Within r2SCAN+rVV10, the reaction Se-Se + HF → Se-F + H-Se of one molecule with one Se-Se bond in vitreous As₂Se₃ (at one 2.37 Å bond picked as typical, with the attacked Se bonded to 1 Se and 1 As, and the leaving Se to 1 Se and 1 As at an angle of 90° to the bond, at the transition state) (remark: a learned potential made the glass; other bonds change too) is found to have a Bader charge of the attacked Se of 0.13 e, a Bader charge of the leaving Se of -0.34 e, a Bader charge of the molecule's F of -0.68 e and a Bader charge of the transferred H of 0.27 e.

Within r2SCAN+rVV10, the reaction Se-Se + H2S → Se-SH + H-Se of one molecule with one Se-Se bond in amorphous GeSe2 (at one 2.34 Å bond picked for a low transition state, with the attacked Se bonded to 1 Se and 1 Ge, and the leaving Se to 1 Se and 1 Ge at an angle of 102° to the bond, with the molecule beside it, before it reacts) (remark: a learned potential made the glass) is found to have a Bader charge of the attacked Se of -0.22 e, a Bader charge of the leaving Se of -0.19 e, a Bader charge of the molecule's S of 0.05 e and a Bader charge of the transferred H of -0.02 e.